{"compound": "non-crystalline InGaZnO4 with 6.9 surface OH groups per square nanometer", "system": "reaction O-H* + MoF6 → O-MoF5* + HF (with that O pulled off the surface in the product's settled form), 1.16 nm² supercell, gas pressure 10 Pa", "method": "transition-state theory on r2SCAN+rVV10", "remark": "not checked against measurements; a lower, reacted state exists; one patch of a glass that a learned potential made; other bonds change too; the slab has a lower form; with estimated vibrations", "Arrhenius desorption energy E_des of the gaseous product, T = 250 °C [eV]": 0.96, "log10 of the pre-exponential factor for product desorption in s⁻¹ at 250 °C": 16.4, "log10[k_des(product) (s⁻¹)] at 250 °C": 7.2}
{"compound": "bare Cu(111) slab", "system": "tetraisopropoxohafnium adsorbed on a full inhibitor layer of acetic acid (bound by AcOH → C2H3O2* + ½ H2; 6.7 per nm²), less one molecule per cell,, 1.48 nm² supercell", "method": "r2SCAN+rVV10", "remark": "not checked against measurements", "adsorption energy for molecular (undissociated) adsorption, negative if favorable [eV]": -0.90}
{"compound": "bare cubic TaN(100), distorted", "system": "reaction MoO2Cl2 → MoO2Cl* + Cl* at a full inhibitor layer of (dimethylamino)trimethylsilane (bound by SiMe3(NMe2) → SiC5H14N* + ½ H2; 1.9 per nm²), 1.54 nm² supercell, gas pressure 10 Pa", "method": "transition-state theory on optB88-vdW//r2SCAN+rVV10", "remark": "not checked against measurements; an unconfirmed saddle; its electronic state is in doubt; the ideal slab's distortion is peculiar to this cell; with estimated vibrations", "base-10 logarithm of the unimolecular rate constant from the adsorbed state in s⁻¹ at 400 °C": 12.4, "log10(k_−1/s⁻¹) for the reverse step at 400 °C": 10.4, "log10 of forward reaction events per site per second at 400 °C, disregarding the reverse reaction": 4.2}
{"compound": "bare W(110) slab", "system": "reaction AlMe3 → C3H8Al* + H* (by C-H scission; AlMe3 = trimethylaluminium) at a full inhibitor layer of butanethiol (bound by BuSH → C4H9S* + ½ H2; 6.1 per nm²), 1.48 nm² supercell", "method": "r2SCAN+rVV10", "remark": "not checked against measurements; the inhibitors move aside, over an unknown barrier", "energy of the adsorbed products relative to the separated reactants [eV]": 0.72}
{"compound": "amorphous HfO2 surface with 6.7 OH per nm², after dissociative adsorption Mo(cht)(CO)3 → Mo(cht)(CO)2* + CO", "system": "reaction Mo(cht)(CO)2* + H2 → Mo(cht)(CO)(H2)* + CO (with further changes of bonds), 1.19 nm² supercell", "method": "optB88-vdW//r2SCAN+rVV10", "remark": "not checked against measurements; a higher saddle may lie on the way; a lower path may exist; one patch of a glass that a learned potential made; the precursor's own reaction is doubtful; the reference surface relaxed to a lower form; the surface rearranged as it relaxed", "barrier height measured from the adsorbed state [eV]": 2.59, "TS energy relative to separated reactants [eV]": 2.46}
{"compound": "0.25 ML O(hcp)/Ru(0001) in the (2×2) phase", "system": "tricarbonyl(trimethylenemethane)ruthenium adsorbed on a full inhibitor layer of (dimethylamino)trimethylsilane (bound by SiMe3(NMe2) → SiC3H9* + C2H6N*; 1.1 per nm²), less one molecule per cell,, 1.76 nm² supercell, gas pressure 10 Pa", "method": "transition-state theory on rev-vdW-DF2//r2SCAN+rVV10", "remark": "not checked against measurements; with estimated vibrations", "log10 of the equilibrium fractional coverage of the molecular (non-dissociated) precursor state at 250 °C, ignoring its reactions": 0.0}
{"compound": "amorphous Ta2O5 with 4.7 OH per nm², carrying the product of O-H* + Ru(acac)3 → O-Ru(acac)2* + Hacac", "system": "reaction Ru(acac)2* + H2 → RuH(acac)* + Hacac, 1.27 nm² cell", "method": "HSE06-D3(BJ)//r2SCAN+rVV10", "remark": "not checked against measurements; a structure isn't fully relaxed; one patch of a glass that a learned potential made; the slab has a lower form", "energy of the adsorbed products relative to the separated reactants [eV]": 0.48, "reaction energy between isolated reactants and isolated products [eV]": 0.98}
{"compound": "non-crystalline SiO2 with 4.1 surface OH groups per square nanometer", "system": "reaction AlH3(NMe3) → AlH3* + NMe3 (AlH3(NMe3) = trihydrido(trimethylamine)aluminium), 1.45 nm² supercell, gas pressure 10 Pa", "method": "transition-state theory on HSE06-D3(BJ)//r2SCAN+rVV10", "remark": "r2SCAN+rVV10 missed its lab check on sticking probabilities; one patch of a glass that a learned potential made; the saddle may be that of another motion; the slab has a lower form", "log10 of the net rate per site in s⁻¹ at 150 °C, ignoring competing reactions": 0.7, "log10 of the net rate per site in s⁻¹ at 250 °C, ignoring competing reactions": 2.4, "log10 of the net rate per site in s⁻¹ at 350 °C, ignoring competing reactions": 2.5, "log10 of the net rate per site in s⁻¹ at 450 °C, ignoring competing reactions": 2.5}
{"compound": "clean TiN (100) facet", "system": "reaction Mn(iPr-amd)2 → Mn(iPr-amd)* + iPr-amd* (Mn(iPr-amd)2 = bis(N,N'-diisopropylacetamidinato)manganese), 1.78 nm² supercell", "method": "RPBE//r2SCAN+rVV10", "remark": "r2SCAN+rVV10 missed its lab check on barriers; from a constrained structure, not a true saddle", "barrier height measured from the adsorbed state [eV]": 0.81, "TS energy relative to separated reactants [eV]": 2.73}
{"compound": "Si(100)-(2×1):Cl with one Cl per dimer atom", "system": "reaction Cl* + HfCp(NMe2)3 → NMe2* + Hf(C5H5)Cl(NMe2)2 (HfCp(NMe2)3 = (cyclopentadienyl)tris(dimethylamido)hafnium), 1.18 nm² supercell", "method": "rev-vdW-DF2//r2SCAN+rVV10", "remark": "not checked against measurements", "energy of the adsorbed products relative to the separated reactants [eV]": -1.23, "reaction energy between isolated reactants and isolated products [eV]": -0.82, "reaction energy for desorption of the gaseous product [eV]": 0.41}
{"compound": "non-crystalline Al2O3 with 7.2 surface OH groups per square nanometer", "system": "bis(acetylacetonato)dioxomolybdenum adsorbed on a full inhibitor layer of acetylacetone (enol) (bound by Hacac + OH* → C5H7O2* + H2O; 3.6 per nm²), less one molecule per cell,, 1.11 nm² supercell", "method": "transition-state theory on rev-vdW-DF2//r2SCAN+rVV10", "remark": "not checked against measurements; crowded by its periodic images; one patch of a glass that a learned potential made; the slab has a lower form; with estimated vibrations", "Arrhenius activation energy of molecular desorption at 250 °C [eV]": 0.83, "log10(k_des/s⁻¹) for molecular desorption at 150 °C": 8.6, "log10(k_des/s⁻¹) for molecular desorption at 250 °C": 10.5, "log10(k_des/s⁻¹) for molecular desorption at 350 °C": 11.8}
{"compound": "amorphous WO3 with 4.1 OH per nm² (a model of tungsten's native oxide) versus amorphous Si3N4 with 4.3 NH2 and 4.3 NH per nm²", "system": "initial uptake of bis(acetylacetonato)dioxomolybdenum with no inhibitor, precursor at 10 Pa", "method": "transition-state theory on HSE06-D3(BJ)//r2SCAN+rVV10 (no better than guessing on published processes)", "remark": "r2SCAN+rVV10 missed its lab check on sticking probabilities; first steps on ideal surfaces, not a film's selectivity; one patch of a glass that a learned potential made; the limits are for a further step that takes 1 s or no time; the slab has a lower form; this approach missed its lab check on selectivity; uptake on Si3N4 may be too low; uptake on oxidised W is rough", "lower bound of log10 of the oxidized-W-to-Si3N4 uptake-rate ratio at 150 °C": -1.2, "lower bound of log10 of the oxidized-W-to-Si3N4 uptake-rate ratio at 250 °C": -4.7, "lower bound of log10 of the oxidized-W-to-Si3N4 uptake-rate ratio at 350 °C": -6.4, "upper limit of log10 of the uptake rate on oxidized W over that on Si3N4 at 250 °C": -0.9, "upper limit of log10 of the uptake rate on oxidized W over that on Si3N4 at 350 °C": -1.0}
{"compound": "bare Ir(111) slab", "system": "reaction MoO2Cl2 → MoO2Cl* + Cl* at a full inhibitor layer of (dimethylamino)trimethylsilane (bound by SiMe3(NMe2) → SiC5H14N* + ½ H2; 1.9 per nm²), 1.59 nm² supercell, gas pressure 10 Pa", "method": "transition-state theory on r2SCAN+rVV10", "remark": "not checked against measurements; from a constrained structure, not a true saddle; the inhibitors move aside, over an unknown barrier; the top may be a constrained point on the way into the layer; with estimated vibrations", "Arrhenius Ea of the reaction from the adsorbed state at 400 °C [eV]": 0.85, "log10 of the forward prefactor in s⁻¹ at 400 °C, with the adsorbed state as the initial state": 13.7, "base-10 logarithm of the unimolecular rate constant from the adsorbed state in s⁻¹ at 400 °C": 7.3, "log10(k_−1/s⁻¹) for the reverse step at 400 °C": 3.0, "log10 of forward reaction events per site per second at 400 °C, disregarding the reverse reaction": 0.6}